r2SCAN+rVV10 with HSE06 band edges gives Pm-3m YbIn(110) on R-3c LaAlO3(11-20) (remark: this method failed a lab check: a barrier's change between two metals on one substrate) an electron barrier of 0.74 eV and a hole barrier of 4.51 eV.

r2SCAN+rVV10 with HSE06 band edges gives Fm-3m Pt(100) on I4/mmm Ca4As2O(001) (remark: this method failed a lab check: a barrier's change between two metals on one substrate) an electron barrier of 0.54 eV and a hole barrier of 1.32 eV.

r2SCAN+rVV10 gives rhombohedral BaTiF6(11-20) covered by cubic Laves phase MgCu2(111) a shortest distance across of 1.97 Å and an interface dipole of -1.38 eV.

r²SCAN gives the a-HfO2/crystalline NbW interface (remark: a learned potential made the glass; this method failed its lab check) an effective work function of 3.864 eV.